At the rev-vdW-DF2 level, Ru(chd)(CO)3 adsorbed on Ru(0001) precovered with 3.8 CO per nm² (1.59 nm² cell, chd: 1,3-cyclohexadiene) shows a shortest Ru(adsorbate)–Ru(surface) bond length of 2.76 Å, a nearest surface Ru distance from adsorbate C of 2.13 Å, a nearest surface Ru distance from adsorbate O of 2.14 Å, a maximum Ru-C bond length within the adsorbate of 2.27 Å, a maximum C-C bond length within the adsorbate of 1.54 Å and a maximum C-O bond length within the adsorbate of 1.26 Å. At the RPBE on r2SCAN geometries level, tantalum on the zirconium site (TaZr) in ZrB₂ [P6/mmm, No. 191] (remark: not checked against measurements; may not be converged with the cell's size) shows a Ta impurity formation energy, referenced to bulk Ta and bulk Zr of 0.90 eV. According to harmonic transition-state theory on rev-vdW-DF2, SiHCl₃* dissociation to SiCl₃* + H* over Si-precovered, Si-terminated NiSi₂(111) (15.6 adatoms/nm²) (1.15 nm² cell) (remark: this method missed its lab check on clean surfaces' barriers; may be too fast, as any rise to the separated fragments isn't counted) has a log₁₀ of the forward rate constant k_f (s⁻¹) at 200 °C of 5.5, a log₁₀ of the forward rate constant k_f (s⁻¹) at 300 °C of 6.7, a log₁₀ of the forward rate constant k_f (s⁻¹) at 400 °C of 7.5 and a log10 γ at 300 °C, γ = reaction probability per gas-surface collision of -6.6. At the HSE06-D3(BJ)//r2SCAN+rVV10 level, the etch step *GaF2 + F2(g) → *GaF2-F + F (on 1 P), where F is shared with Ga (F2 splitting its F-F bond; once the site has reacted with 2 F2) on bare GaP(110) slab (1.25 nm² cell) (remark: not checked against measurements; a barrierless path may exist; a higher saddle may lie on the way; a lower path may exist; a surface atom is also pulled from its site; the molecule first splits at other atoms; the saddle covers only a later part of the step) shows a barrier height above the first point on the reaction path of 0.60 eV and a transition-state energy relative to the separated reactants of -5.84 eV. At the transition-state theory with Eckart tunneling on ωB97M-V//ωB97X-D3(BJ) level, the gas-phase formation of SiBrF₃ and HBr from SiBr₂F₂ and HF by protonolysis (remark: this method missed its lab check on rates) shows a common logarithm of the high-pressure limiting rate coefficient in cm³ molecule⁻¹ s⁻¹ at 100 °C of -27.7, a common logarithm of the high-pressure limiting rate coefficient in cm³ molecule⁻¹ s⁻¹ at 200 °C of -24.6, a common logarithm of the high-pressure limiting rate coefficient in cm³ molecule⁻¹ s⁻¹ at 300 °C of -22.6 and a common logarithm of the high-pressure limiting rate coefficient in cm³ molecule⁻¹ s⁻¹ at 400 °C of -21.1. According to HSE06+D3(BJ), a near-interface O dangling bond back-bonded to two Al for amorphous Al₂O₃ on monolayer MoS₂ (1.6 Å into the amorphous Al2O3 from interface 1, total charge 0, reaction: O-H + H′2 → O-H′ + HH′) (remark: one path at one site in one model; an end point may not be fully relaxed; not checked against measurements) has an energy of the activated complex (ref. charge-neutral passivated site alone and free H₂) of 1.41 eV and a final-state energy minus the summed energies of the separate neutral passivated site and gas-phase H₂ molecule of -0.15 eV. According to r2SCAN+rVV10, h-BN-like bulk Al₀.₇₅Sc₀.₂₅N (layers kept flat) with 2.08% cation-site Hf and 2.08% anion-site C substitution (stress-free, one quasi-random Al35Sc12HfCN47 cell) (remark: not checked against measurements) has a cell parameter a of 3.404 Å and a cell parameter c of 4.273 Å. According to LDA on r2SCAN+rVV10 geometries, an isolated HfO₂(011) slab of 5 cation layers cleaved from the bulk polar orthorhombic Pmn21 phase (indexed on a 3.4 × 5.1 × 3.8 Å cell, with 1 HF taken up on each face per 43 Å² cell, faces named by its polarization as cut) (remark: not checked against measurements; the film left that phase as it relaxed, and what it became depends on the search; rough, as the bare film leaves this phase) has an average adsorption energy E_ads per HF molecule, referenced to the clean slab (negative if favourable) of -2.369 eV.